First-principles data

With DD-RSH-CAM, we obtain for O-site P in tetragonal BaTiO₃ (P4mm) (substitutional site 1b, coordination number 2 with Ti ligands, mean bond length at the site 2.05 Å) (remark: the perfect host is probably unstable at 0 K) a r_min(P–O), charge state q = +5 of 1.53 Å, an off-center distance of the P dopant, charge state +5 of 1.52 Å, a r_min(P–Ti), charge state q = -1 of 2.19 Å and an off-center distance of the P dopant, charge state -1 of 0.12 Å.

With r²SCAN, we obtain for Zn-site P in ordered inverse spinel Zn₂SnO₄ (P4₁22) (4c Wyckoff site, 4 O neighbors, mean distance 1.99 Å) a r_min(P–O), charge state q = +3 of 1.55 Å and an off-center distance of the P dopant, charge state +3 of 0.03 Å.

With DD-RSH-CAM, we obtain for the P interstitial in sinoite (Si₂ON₂) a r_min(P–O), charge state q = +3 of 1.68 Å, a r_min(P–O), charge state q = +2 of 1.72 Å, a r_min(P–N), charge state q = +1 of 1.91 Å, a r_min(P–O), charge state q = 0 of 1.51 Å, a r_min(P–O), charge state q = -1 of 1.55 Å and a r_min(P–Si), charge state q = -3 of 2.28 Å.

With HSE, we obtain for the P interstitial in alpha-Ga₂O₃ a r_min(P–O), charge state q = +5 of 1.71 Å, a r_min(P–O), charge state q = +3 of 1.59 Å and a r_min(P–O), charge state q = +1 of 1.75 Å.

Calculations on O-site P in wurtzite BeO (P6₃mc) with DD-RSH-CAM yield a r_min(P–O), charge state q = +5 of 1.60 Å, an off-center distance of the P dopant, charge state +5 of 1.38 Å, a r_min(P–O), charge state q = +3 of 1.66 Å, an off-center distance of the P dopant, charge state +3 of 0.97 Å, a r_min(P–O), charge state q = +2 of 1.71 Å and an off-center distance of the P dopant, charge state +2 of 0.43 Å.

Calculations on O-site P in alpha-quartz SiO₂ with DD-RSH-CAM (remark: this charge state isn't settled) yield a r_min(P–O), charge state q = +5 of 1.65 Å, an off-center distance of the P dopant, charge state +5 of 1.65 Å, a r_min(P–O), charge state q = +3 of 1.76 Å, an off-center distance of the P dopant, charge state +3 of 1.46 Å, a r_min(P–O), charge state q = +2 of 1.80 Å and an off-center distance of the P dopant, charge state +2 of 1.11 Å.

With r²SCAN, we obtain for O-site P in ferroelectric LiTaO₃ a r_min(P–O), charge state q = +7 of 1.53 Å, an off-center distance of the P dopant, charge state +7 of 2.09 Å, a r_min(P–O), charge state q = +5 of 1.52 Å, an off-center distance of the P dopant, charge state +5 of 1.42 Å, a r_min(P–O), charge state q = +3 of 1.62 Å and an off-center distance of the P dopant, charge state +3 of 1.38 Å.

Calculations on interstitial P in rhombohedral YOF (R-3m) with DD-RSH-CAM (remark: this charge state isn't settled) yield a r_min(P–O), charge state q = +5 of 1.51 Å, a r_min(P–O), charge state q = +3 of 1.58 Å, a r_min(P–O), charge state q = +1 of 1.66 Å, a r_min(P–O), charge state q = -1 of 1.68 Å and a r_min(P–Y), charge state q = -3 of 2.46 Å.

With r²SCAN, we obtain for the P interstitial in t-HfO₂ (remark: this charge state isn't settled) a r_min(P–O), charge state q = +5 of 1.66 Å, a r_min(P–O), charge state q = +3 of 1.60 Å, a r_min(P–O), charge state q = -1 of 1.69 Å and a r_min(P–O), charge state q = -2 of 1.70 Å.

Calculations on P on O's site in cubic SrTiO3 (Pm-3m) with r²SCAN yield a r_min(P–O), charge state q = +5 of 1.56 Å, an off-center distance of the P dopant, charge state +5 of 0.89 Å, a r_min(P–O), charge state q = +3 of 1.64 Å, an off-center distance of the P dopant, charge state +3 of 0.75 Å, a r_min(P–Ti), charge state q = -1 of 2.20 Å and an off-center distance of the P dopant, charge state -1 of 0.23 Å.

Calculations on O-site P in cubic Sc₂O₃ (Ia-3) with HSE yield a r_min(P–O), charge state q = +5 of 1.58 Å, an off-center distance of the P dopant, charge state +5 of 2.15 Å, a r_min(P–O), charge state q = +3 of 1.66 Å, an off-center distance of the P dopant, charge state +3 of 1.81 Å, a r_min(P–O), charge state q = +1 of 1.74 Å and an off-center distance of the P dopant, charge state +1 of 0.89 Å.

With r²SCAN, we obtain for Ce-site P in ceria (CeO₂) (Fm-3m) a r_min(P–O), charge state q = +1 of 1.57 Å and an off-center distance of the P dopant, charge state +1 of 0.00 Å.

Calculations on O-site P in rhombohedral zinc indium gallium oxide ZnInGaO₄ (R3m) (3a site, CN = 3 (Ga), d_avg = 1.91 Å) with HSE yield a r_min(P–O), charge state q = +5 of 1.53 Å, an off-center distance of the P dopant, charge state +5 of 1.50 Å, a r_min(P–O), charge state q = +3 of 1.55 Å, an off-center distance of the P dopant, charge state +3 of 1.83 Å, a r_min(P–O), charge state q = +1 of 1.66 Å and an off-center distance of the P dopant, charge state +1 of 0.71 Å.

Calculations on Zr-site P in polar orthorhombic ZrO₂ with DD-RSH-CAM yield a r_min(P–O), charge state q = +1 of 1.53 Å, an off-center distance of the P dopant, charge state +1 of 0.82 Å, a r_min(P–O), charge state q = -1 of 1.62 Å and an off-center distance of the P dopant, charge state -1 of 0.64 Å.

Calculations on Hf-site P in triclinic ordered Hf₀.₅Zr₀.₅O₂ (P-1) (ordered alloy) with DD-RSH-CAM yield a r_min(P–O), charge state q = +1 of 1.51 Å, an off-center distance of the P dopant, charge state +1 of 0.70 Å, a r_min(P–O), charge state q = -1 of 1.61 Å and an off-center distance of the P dopant, charge state -1 of 0.63 Å.

Calculations on P on W's site in WO3 (P21/c) with DD-RSH-CAM yield a r_min(P–O), charge state q = +3 of 1.48 Å, an off-center distance of the P dopant, charge state +3 of 0.76 Å, a r_min(P–O), charge state q = +2 of 1.46 Å, an off-center distance of the P dopant, charge state +2 of 0.75 Å, a r_min(P–O), charge state q = -1 of 1.49 Å and an off-center distance of the P dopant, charge state -1 of 0.51 Å.

With HSE, we obtain for Ti-site P in rutile TiO₂ a r_min(P–O), charge state q = +1 of 1.71 Å, an off-center distance of the P dopant, charge state +1 of 0.00 Å, a r_min(P–O), charge state q = 0 of 1.70 Å and an off-center distance of the P dopant, charge state 0 of 0.05 Å.

With HSE, we obtain for O-site P in hafnon (HfSiO₄) a r_min(P–O), charge state q = +5 of 1.54 Å, an off-center distance of the P dopant, charge state +5 of 1.38 Å, a r_min(P–O), charge state q = +3 of 1.66 Å, an off-center distance of the P dopant, charge state +3 of 1.26 Å, a r_min(P–O), charge state q = +1 of 1.74 Å and an off-center distance of the P dopant, charge state +1 of 0.71 Å.

With r²SCAN, we obtain for P on Ge's site in α-quartz GeO2 (P3121) (remark: this charge state isn't settled) a r_min(P–O), charge state q = 0 of 1.49 Å and an off-center distance of the P dopant, charge state 0 of 0.22 Å.

Calculations on the P interstitial in cubic Dy₂O₃ with HSE yield a r_min(P–O), charge state q = +5 of 1.54 Å, a r_min(P–O), charge state q = +3 of 1.61 Å, a r_min(P–O), charge state q = +1 of 1.66 Å, a r_min(P–O), charge state q = -1 of 1.91 Å and a r_min(P–Dy), charge state q = -3 of 2.48 Å.

With r²SCAN, we obtain for P on O's site in rutile SnO2 (P42/mnm) a r_min(P–O), charge state q = +5 of 1.61 Å, an off-center distance of the P dopant, charge state +5 of 1.63 Å, a r_min(P–O), charge state q = +3 of 1.64 Å, an off-center distance of the P dopant, charge state +3 of 1.35 Å, a r_min(P–O), charge state q = +1 of 1.72 Å and an off-center distance of the P dopant, charge state +1 of 0.90 Å.

Calculations on interstitial P in wurtzite ZnO (P63mc) with r²SCAN (remark: the guest may have taken a host atom's site) yield a r_min(P–O), charge state q = +5 of 1.55 Å and a r_min(P–O), charge state q = +4 of 1.54 Å.

With HSE, we obtain for interstitial P in B-Nb2O5 (C2/c) (remark: this charge state isn't settled) a r_min(P–O), charge state q = +5 of 1.68 Å, a r_min(P–O), charge state q = +4 of 1.67 Å, a r_min(P–O), charge state q = +2 of 1.57 Å and a r_min(P–O), charge state q = -1 of 1.78 Å.

With DD-RSH-CAM, we obtain for Zr-site P in tetragonal ZrSiO₄ (I4₁/amd) a r_min(P–O), charge state q = +1 of 1.59 Å, an off-center distance of the P dopant, charge state +1 of 0.91 Å, a r_min(P–O), charge state q = -1 of 1.67 Å, an off-center distance of the P dopant, charge state -1 of 0.67 Å, a r_min(P–O), charge state q = -2 of 1.74 Å and an off-center distance of the P dopant, charge state -2 of 0.49 Å.